{"compound": "tetragonal MgAu₂Se₄", "space_group": "#88", "method": "PBEsol", "elastic constant C33 [GPa]": 122.1, "elastic constant C44 [GPa]": 23.53, "Poisson's ratio (Hill average)": 0.333, "longitudinal speed of sound in a polycrystal [km/s]": 3.397, "transverse speed of sound in a polycrystal [km/s]": 1.701, "elastic Debye temperature [K]": 203.8}